Calculated properties

DD-r²SCAN gives a Ti–O defect pair (Ti$_\text{Hf}$–O$_\text{i}$) in monoclinic hafnia (lowest-energy configuration for each charge state) (remark: the supercell may bias an open shell's anisotropy; not checked against measurements) a rate of change of the formation energy with equibiaxial tensile strain in (001), charge +1, Fermi level at the top of the valence band of 85 meV/% and a strain derivative of the defect formation energy under uniaxial tension along [100], charge state +1, Fermi level at the VBM of 2 meV/%.

HSEsol predicts that a N–F defect pair (N$_\text{O}$–F$_\text{i}$) in quartz (silica) in P3$_{2}$21, trigonal (lowest-energy configuration for each charge state) (remark: the supercell may bias an open shell's anisotropy; not checked against measurements) has a rate of change of the formation energy with equibiaxial tensile strain in (001), charge +1, Fermi level at the top of the valence band of -29 meV/%, a dE_f/dε for uniaxial stress ∥ [100] (ε > 0 in tension, q = +1, E$_{F}$ = E$_{VBM}$, min. over orientations) of -19 meV/% and a max. dE_f/dε over orientations (uniaxial stress ∥ [100], tensile ε > 0, q = +1, E$_{F}$ = E$_{VBM}$) of -4 meV/%.

r2SCAN predicts that Li on Zn's site next to a vacancy of In in InGaZnO4 in P2/m (with its cations ordered, in its lowest form at each charge) (remark: the pair may not be bound; the supercell may bias an open shell's anisotropy; not checked against measurements) has a rate of change of the formation energy with equibiaxial tensile strain in (001), charge -3, Fermi level at the top of the valence band of -70 meV/% and a strain derivative of the defect formation energy under uniaxial tension along [100], charge state -3, Fermi level at the VBM of -4 meV/%.